formula  symmetry  system  theory  remark  result
MnTe  P63/mmc  -  TPSS  doubtful  electronic DOS in a window of about ±0.2 eV centered on the Fermi energy 0.245 states/eV per atom
InGaSeTe  P42/mcm  -  PET-MAD-S 1.6 (machine-learned potential)  -  formation energy from the elements -0.5 eV atom⁻¹
La3YO6  P3m1  -  LDA  -  mass density 6.703 g cm⁻³; mean NN distance 2.342 Å; unit-cell parameter a 3.823 Å; lattice parameter c 11.77 Å; average of the 4 shortest interatomic distances from the Y site 2.239 Å
cubic indium germanate  -  at p = 2 GPa  PBEsol  -  electron effective mass 0.19 m₀